Computed values

Q: What does r2SCAN-D4//ωB97X-D3(BJ) give for F⁻ formation from gaseous TeF3 by electron-induced ion-pair dissociation, leaving TeF2⁺ (remark: not checked against measurements)?
A: The thermochemical threshold energy at 0 K is 9.32 eV.

Q: What does ωB97M-V//ωB97X-D3(BJ) give for H⁺ fragment ion production via e⁻ + FeH2(CO)2 → FeH(CO)2 + H⁺ + 2e⁻ in the gas phase (remark: not checked against measurements; a ground state's spin is unsure)?
A: The thermochemical threshold energy at 0 K is 15.94 eV.

Task: estimate the r2SCAN-D4//ωB97X-D3(BJ) result for the gas-phase dissociative ionization e⁻ + SiCl2(OtBu) → SiCl(OtBu) + Cl⁺ + 2 e⁻ (remark: not checked against measurements).
Answer: thermochemical threshold energy at 0 K 16.08 eV

Task: estimate the ωB97M-V//ωB97X-D3(BJ) result for the gas-phase dissociative ionization e⁻ + Ni(vtms)(CO)2 → Ni(vtms)(CO) + CO⁺ + 2 e⁻ (vtms: vinyltrimethylsilane) (remark: not checked against measurements).
Answer: thermochemical threshold energy at 0 K 15.66 eV

Task: estimate the ωB97M-V//ωB97X-D3(BJ) result for the formation of the loosely bound complex Cu(OH2)⁻ and a free Cl atom by DEA to CuCl(OH2) in the gas phase (remark: not checked against measurements).
Answer: thermochemical threshold energy at 0 K 3.43 eV

Task: estimate the r2SCAN-D4//ωB97X-D3(BJ) result for the gas-phase dissociative ionization e⁻ + SbHMe → SbH⁺ + CH3 + 2 e⁻ (remark: not checked against measurements).
Answer: thermochemical threshold energy at 0 K 10.89 eV

Q: What does B2GP-PLYP-D3(BJ)//ωB97X-D3(BJ) give for the gas-phase dissociative ionization e⁻ + S(OH)(OEt) → S(OEt)⁺ + OH + 2 e⁻ (remark: not checked against measurements)?
A: The thermochemical threshold energy at 0 K is 11.58 eV.

Task: estimate the B2GP-PLYP-D3(BJ)//ωB97X-D3(BJ) result for the gas-phase dissociative electron attachment e⁻ + Mo(NtBu)Me2 → MoMe2⁻ + NtBu (remark: not checked against measurements; a ground state's spin is unsure).
Answer: thermochemical threshold energy at 0 K 4.32 eV

Task: estimate the B2GP-PLYP-D3(BJ)//ωB97X-D3(BJ) result for the reaction PdOBr(g) + e⁻ → PdO(g) + Br⁻(g) (remark: not checked against measurements).
Answer: thermochemical threshold energy at 0 K -0.65 eV

Task: estimate the CCSD(T)//ωB97X-D3(BJ) result for the gas-phase dissociative electron attachment e⁻ + SiF2ClI → SiFClI⁻ + F (remark: not checked against measurements).
Answer: thermochemical threshold energy at 0 K 3.68 eV

Q: What does B2GP-PLYP-D3(BJ)//ωB97X-D3(BJ) give for the gas-phase EI fragmentation ZrH4 + e⁻ → [ZrH3]⁺ + H + 2e⁻ (remark: not checked against measurements)?
A: The thermochemical threshold energy at 0 K is 10.43 eV.

Q: What does PBE0-D3(BJ)//ωB97X-D3(BJ) give for the gas-phase dissociative ionization e⁻ + AsH2(OMe) → AsH2 + OCH3⁺ (rearranged) + 2 e⁻ (remark: not checked against measurements)?
A: The thermochemical threshold energy at 0 K is 10.02 eV.

Q: What does B2GP-PLYP-D3(BJ)//ωB97X-D3(BJ) give for the gas-phase dissociative ionization e⁻ + CuCp(C2Me2) → Cu(C2Me2)⁺ + Cp + 2 e⁻ (C2Me2: 2-butyne) (remark: not checked against measurements)?
A: The thermochemical threshold energy at 0 K is 9.42 eV.

Task: estimate the ωB97M-V//ωB97X-D3(BJ) result for the gas-phase ion-pair formation e⁻ + CF3CH=CF2 → CF2CHCF2⁺ + F⁻ + e⁻ (parent molecule: 1,1,3,3,3-pentafluoropropene) (remark: not checked against measurements).
Answer: thermochemical threshold energy at 0 K 9.05 eV

Q: What does ωB97M-V//ωB97X-D3(BJ) give for the gas-phase dissociative electron attachment e⁻ + SiH(NHtBu) → Si(NHtBu) + H⁻ (remark: not checked against measurements)?
A: The thermochemical threshold energy at 0 K is 2.50 eV.

Task: estimate the B2GP-PLYP-D3(BJ)//ωB97X-D3(BJ) result for the reaction TiCl3(NH2)(g) + e⁻ → TiCl2(NH2)(g) + Cl⁻(g) (remark: not checked against measurements).
Answer: thermochemical threshold energy at 0 K 0.63 eV

Task: estimate the ωB97M-V//ωB97X-D3(BJ) result for the gas-phase dissociative ionization e⁻ + SnMe3(CH2SiMe3) → SnMe3⁺ + CH2SiMe3 + 2 e⁻ (remark: not checked against measurements).
Answer: thermochemical threshold energy at 0 K 9.35 eV

Q: What does ωB97M-V//ωB97X-D3(BJ) give for the gas-phase ion-pair formation e⁻ + Hf(MeCp)(NMe2) → Hf(NMe2)⁺ + MeCp⁻ + e⁻ (remark: not checked against measurements; a ground state's spin is unsure; spin-contaminated)?
A: The thermochemical threshold energy at 0 K is 8.43 eV.

Task: estimate the B2GP-PLYP-D3(BJ)//ωB97X-D3(BJ) result for O⁺ fragment ion production via e⁻ + SiOI2 → SiI2 + O⁺ + 2e⁻ in the gas phase (remark: not checked against measurements).
Answer: thermochemical threshold energy at 0 K 19.16 eV

Task: estimate the r2SCAN-D4//ωB97X-D3(BJ) result for the gas-phase dissociative ionization e⁻ + MnO3Cl → MnO3⁺ (rearranged) + Cl + 2 e⁻ (remark: not checked against measurements; the double hybrid and the other functionals disagree).
Answer: thermochemical threshold energy at 0 K 14.19 eV

Task: estimate the PBE0-D3(BJ)//ωB97X-D3(BJ) result for the capture of a free electron by vapor-phase C2H5 with dissociation to CH3⁻ + CH2 (parent molecule: ethyl radical) (remark: not checked against measurements).
Answer: thermochemical threshold energy at 0 K 4.33 eV

Q: What does ωB97M-V//ωB97X-D3(BJ) give for ion-pair production in the gas phase (e + SnH(CF3) → SnH⁺ + CF3⁻ + e) (remark: not checked against measurements)?
A: The thermochemical threshold energy at 0 K is 7.84 eV.

Task: estimate the B2GP-PLYP-D3(BJ)//ωB97X-D3(BJ) result for the gas-phase ion-pair formation e⁻ + ZrCpMe → ZrCp⁺ + CH3⁻ + e⁻ (remark: not checked against measurements).
Answer: thermochemical threshold energy at 0 K 8.53 eV

Q: What does B2GP-PLYP-D3(BJ)//ωB97X-D3(BJ) give for the dissociative attachment process e + SiS2 → S + SiS⁻ in the gas phase (remark: not checked against measurements)?
A: The thermochemical threshold energy at 0 K is 2.93 eV.

Task: estimate the ωB97M-V//ωB97X-D3(BJ) result for the reaction NbCl5(AsH3)(g) + e⁻ → NbCl4(AsH3)(g) + Cl⁻(g) (remark: not checked against measurements).
Answer: thermochemical threshold energy at 0 K -0.83 eV

Task: estimate the ωB97M-V//ωB97X-D3(BJ) result for the gas-phase dissociative electron attachment e⁻ + SnMe(NMe2) → Sn(NMe2) + CH3⁻ (remark: not checked against measurements).
Answer: thermochemical threshold energy at 0 K 2.41 eV

Q: What does r2SCAN-D4//ωB97X-D3(BJ) give for the gas-phase dissociative electron attachment e⁻ + AlH2(NMe2) → AlH(NMe2)⁻ + H (remark: not checked against measurements)?
A: The thermochemical threshold energy at 0 K is 2.55 eV.

Task: estimate the CCSD(T)//ωB97X-D3(BJ) result for H⁻ formation from gaseous PH2Br by electron-induced ion-pair dissociation, leaving PHBr⁺ (remark: not checked against measurements).
Answer: thermochemical threshold energy at 0 K 11.43 eV

Task: estimate the B2GP-PLYP-D3(BJ)//ωB97X-D3(BJ) result for gas-phase ZnCl2⁺ production via e⁻ + ZnCl2(OH2) → ZnCl2⁺ + H2O + 2e⁻ (remark: not checked against measurements).
Answer: thermochemical threshold energy at 0 K 12.23 eV

Task: estimate the r2SCAN-D4//ωB97X-D3(BJ) result for the gas-phase EI fragmentation ScCl3(CO) + e⁻ → [ScCl2(CO)]⁺ + Cl + 2e⁻ (remark: not checked against measurements).
Answer: thermochemical threshold energy at 0 K 11.88 eV

Q: What does B2GP-PLYP-D3(BJ)//ωB97X-D3(BJ) give for ion-pair production in the gas phase (e + Rh(PF3)2 → Rh(PF3)⁺ + PF3⁻ + e) (remark: not checked against measurements)?
A: The thermochemical threshold energy at 0 K is 9.89 eV.

Task: estimate the CCSD(T)//ωB97X-D3(BJ) result for the electron-impact fragmentation of RuI2(CO) gas into the anion RuI2⁻ and the cation CO⁺ (remark: not checked against measurements).
Answer: thermochemical threshold energy at 0 K 12.53 eV